DFT results

* free pair of neutral hydrogen and rhodium atoms, unrestricted formalism, lowest electronic state obtained: scalar-relativistic CCSD(T) (remark: unlike r2SCAN's) net number of unpaired spins (0.3 Å apart) 0.00
* free pair of neutral sodium and argon atoms, unrestricted formalism, lowest electronic state obtained: scalar-relativistic r2SCAN net number of unpaired spins (0.125 Å apart) 1, net number of unpaired spins (0.15 Å apart) 1, net number of unpaired spins (0.2 Å apart) 1, net number of unpaired spins (0.25 Å apart) 1, net number of unpaired spins (0.35 Å apart) 3, net number of unpaired spins (0.4 Å apart) 3
* free pair of neutral sulfur and chromium atoms, unrestricted formalism, lowest electronic state obtained: scalar-relativistic MP2 (remark: unlike r2SCAN's) net number of unpaired spins (1.4 Å apart) 2, net number of unpaired spins (1.5 Å apart) 2
* an isolated pair of neutral He and Mo atoms, lowest electronic state found, spin-unrestricted: scalar-relativistic MP2 (remark: unlike r2SCAN's) net number of unpaired spins (0.7 Å apart) 0.00, net number of unpaired spins (0.8 Å apart) 0.00, net number of unpaired spins (0.9 Å apart) 0.00
* free pair of neutral scandium and manganese atoms, unrestricted formalism, lowest electronic state obtained: scalar-relativistic r2SCAN net number of unpaired spins (0.5 Å apart) 2, net number of unpaired spins (0.6 Å apart) 0.00, net number of unpaired spins (0.7 Å apart) 0.00, net number of unpaired spins (0.8 Å apart) 0.00, net number of unpaired spins (0.9 Å apart) 0.00, net number of unpaired spins (1 Å apart) 0.00
* an isolated pair of neutral Sn and Pb atoms, lowest electronic state found, spin-unrestricted: scalar-relativistic CCSD(T) (remark: unlike r2SCAN's) net number of unpaired spins (2.2 Å apart) 0.00
* an isolated pair of neutral Ne and Ni atoms, lowest electronic state found, spin-unrestricted: scalar-relativistic MP2 (remark: unlike r2SCAN's) net number of unpaired spins (1.6 Å apart) 0.00
* free pair of neutral strontium and thallium atoms, unrestricted formalism, lowest electronic state obtained: scalar-relativistic CCSD(T) (remark: unlike r2SCAN's) net number of unpaired spins (0.6 Å apart) 3, net number of unpaired spins (2.8 Å apart) 1
* free pair of neutral neon and thallium atoms, unrestricted formalism, lowest electronic state obtained: scalar-relativistic r2SCAN net number of unpaired spins (2 Å apart) 1, net number of unpaired spins (2.2 Å apart) 1, net number of unpaired spins (2.4 Å apart) 1, net number of unpaired spins (2.6 Å apart) 1, net number of unpaired spins (2.8 Å apart) 1, net number of unpaired spins (3 Å apart) 1
* free pair of neutral phosphorus and potassium atoms, unrestricted formalism, lowest electronic state obtained: scalar-relativistic r2SCAN net number of unpaired spins (1.6 Å apart) 0.00, net number of unpaired spins (1.8 Å apart) 0.00, net number of unpaired spins (2 Å apart) 0.00, net number of unpaired spins (2.2 Å apart) 2, net number of unpaired spins (2.4 Å apart) 2, net number of unpaired spins (2.6 Å apart) 2
* free pair of neutral ruthenium and cesium atoms, unrestricted formalism, lowest electronic state obtained: scalar-relativistic Hartree-Fock (remark: unlike r2SCAN's) net number of unpaired spins (0.4 Å apart) 3, net number of unpaired spins (0.45 Å apart) 3, net number of unpaired spins (0.6 Å apart) 3, net number of unpaired spins (0.7 Å apart) 3, net number of unpaired spins (2.2 Å apart) 3
* free pair of neutral zinc and xenon atoms, unrestricted formalism, lowest electronic state obtained: scalar-relativistic PBE0 (remark: unlike r2SCAN's) net number of unpaired spins (0.6 Å apart) 2, net number of unpaired spins (0.7 Å apart) 0.00